Simulation summary

formula & symmetry & case & method & remark & result & experimental value \\
\hline
Co$_{4}$Cu$_{3}$Al$_{7}$ & P3m1, #156 & - & PBE & - & enthalpy of formation -0.09 eV per atom & - \\
ordered Mg$_{0.5}$Zn$_{0.5}$O & P3m1, #156 & (0001) in-plane biaxial strain of +1.5% & PBEsol & - & strain perpendicular to the (0001) plane -1.907 % & - \\
ordered TaS$_{0.5}$Se$_{1.5}$ & R3m, #160 & (0001) in-plane biaxial strain of +1.5% & LDA & doubtful & density of electronic states g(E) within roughly 0.4 eV on either side of the Fermi level 0.623 states/eV per atom & - \\
V4InC3 & P63/mmc & - & PET-OMAD-S (machine-learned potential) & - & Hill shear modulus 122.1 GPa; aggregate Young's modulus Y (VRH) 304.4 GPa; single-crystal elastic constant C11 368.8 GPa; single-crystal elastic constant C12 109.0 GPa; single-crystal elastic constant C13 129.6 GPa; single-crystal elastic constant C33 330.5 GPa & - \\
titanium dioxide (TiO$_{2}$) & P4$_{2}$/nmc, #137 & using the HfO$_{2}$ cell parameters & PBEsol & doubtful & directionally averaged hole effective mass (harmonic mean) 1.342 m₀ & unstrained TiO2 (anatase, I41/amd): hole mass 0.8 m_e (298 K) \\
SnGeO4 & Cmmm & +1.5% biaxial strain in the (001) plane, other dimensions held & rigid-ion Morse (force field) & - & strain-induced change in total energy 8.176 meV per atom; mean in-plane normal stress in the tension-positive convention 7.885 GPa & - \\
RhCo2 & C2/m & - & MACE-MPA-0 (machine-learned potential) & - & min. optical phonon freq. at Γ (imag. as negative) 102.3 1/cm & - \\
Zn$_{3}$GeO$_{4}$ & Cm, #8 & at 4 gigapascals & PBEsol & - & b-axis lattice constant 5.370 Å; unit-cell edge length c 6.756 Å; density 5.669 g/cc; ΔV/V -4.261 % & - \\
HfTiCl8 & P2 & - & GW (G0W0 from PBE) & - & computed energy gap 5.01 eV & - \\
Hf2Ti2CN3 & Pmm2 & -1.5% biaxial strain in the (010) plane & PBE & - & first-shell C bond distance (max.) 2.243 Å; strain perpendicular to the (010) plane 0.721 % & - \\
AgCu$_{2}$Al$_{3}$ & Fmm2, #42 & (001) in-plane biaxial strain of +1.6% & r2SCAN & - & cell parameter a 4.802 Å; b-axis lattice constant 9.040 Å; unit-cell edge length c 8.271 Å; density 5.844 g/cc; average distance from each atom to its closest neighbor 2.520 Å; shortest Cu–neighbor distance in the first coordination shell 2.401 Å & - \\
scandium oxysulfide (Sc$_{2}$O$_{2}$S) & P6$_{3}$/mmc, #194 & - & rSCAN & - & electron effective mass 0.79 m₀ & - \\